DFT results

r2SCAN meta-GGA gives Rh2Sn (Pnma, no. 62) an rms atomic displacement of rhodium per Cartesian direction at 0 K of 0.036 Å and an rms atomic displacement of tin per Cartesian direction at 0 K of 0.034 Å.
r2SCAN meta-GGA predicts that Sr3P6O6N8 (P-3, no. 147) has a Fröhlich coupling constant α for electrons of 3.05, a stabilisation energy of the electron polaron of 167 meV, a polaron-renormalized electron effective mass of 1.3 m_0, a Fröhlich α (holes) of 5.22, a stabilisation energy of the hole polaron of 287 meV and an effective LO phonon energy ħω_LO of 52 meV.
r2SCAN+U predicts that Ba3Mn2V4O14F2 (C2/m) has an rms displacement of Ba along the a axis at 298 K of 0.109 Å, a root-mean-square displacement of barium atoms along b at 298 K of 0.100 Å, a r.m.s. amplitude of thermal vibration of Ba along the c-axis at T = 298 K of 0.086 Å, an rms displacement of Mn along the a axis at 298 K of 0.096 Å, a root-mean-square displacement of manganese atoms along b at 298 K of 0.080 Å and a r.m.s. amplitude of thermal vibration of Mn along the c-axis at T = 298 K of 0.095 Å.
r2SCAN+U predicts that ScV2O6 (Cm) has a heat capacity per unit mass at constant volume and 298 K of 0.675 J g⁻¹ K⁻¹.
r2SCAN meta-GGA predicts that MgCdO2 (R-3m, no. 166) has a highest polar longitudinal optical phonon frequency of 599 cm⁻¹.
r2SCAN meta-GGA predicts that YMgO(BO3) (Pnma, no. 62) has an εs of 20.6.
r2SCAN meta-GGA gives C15 TiCr2 (remark: without LO-TO splitting) a highest optical phonon frequency at Γ of 410 cm⁻¹.
r2SCAN meta-GGA gives HfMn2 (P6_3/mmc, no. 194) (remark: without LO-TO splitting) a highest optical phonon frequency at Γ of 328 cm⁻¹.
HSE06 + SOC predicts that electron carriers in spinel CdAl2S4 (Fd-3m, no. 227) has a thermoelectric power at 900 K and a carrier density of 1e+18 cm⁻³ of -637 μV/K, a thermoelectric power at 900 K and a carrier density of 1e+19 cm⁻³ of -440 μV/K, a thermoelectric power at 900 K and a carrier density of 1e+20 cm⁻³ of -249 μV/K and a thermoelectric power at 900 K and a carrier density of 1e+21 cm⁻³ of -97 μV/K.
r2SCAN meta-GGA predicts that YRu2P2 (I4/mmm) has a ρ (I ∥ a) at 300 K of 31 μΩ·cm and a ρc(300 K) of 13 μΩ·cm.
r2SCAN + SOC gives SnS (Cmc2_1, no. 36) a relaxation-time-normalized electrical conductivity of the undoped crystal at 600 K of 0.00012 ×10¹⁸ per Ω m s and a relaxation-time-normalized electrical conductivity of the undoped crystal at 900 K of 0.0085 ×10¹⁸ per Ω m s.
r2SCAN meta-GGA gives ullmannite-type IrSbS an Ir-projected mean phonon frequency of 149 cm⁻¹, a Sb-projected mean phonon frequency of 178 cm⁻¹ and a S-projected mean phonon frequency of 310 cm⁻¹.
r2SCAN meta-GGA predicts that MgGeN2 (Cm, no. 8) (calculated at 600 K) has a lattice thermal conductivity κL of 27 W/(m·K), an isotopically pure lattice thermal conductivity of 29 W/(m·K), a lattice thermal conductivity at a grain size of 100 nm of 16 W/(m·K), a phonon thermal diffusivity Dph of 8.7 mm²/s, a volumetric specific heat at constant volume of 3.16 MJ/(m³ K) and a heat-capacity-weighted relative anharmonic linewidth (% of phonon frequency) of 1.0.
r2SCAN meta-GGA gives Li7SbO6 (R3, no. 146) an ordinary refractive index of 1.718 and a n (E ∥ c) of 1.746.
HSE06 hybrid DFT predicts that Ba3HfSn2O9 (P-3m1, no. 164) has an optical permittivity ε_opt of 4.05, a refractive index (RI) of 2.01, a birefringence Δn of 0.001, a sub-gap reflectivity R of 0.113 and an electronic polarizability volume of 25.7 Å³ per formula unit.
r2SCAN meta-GGA gives SrCaZn2F8 (I-4, no. 82) an εs of 11.5.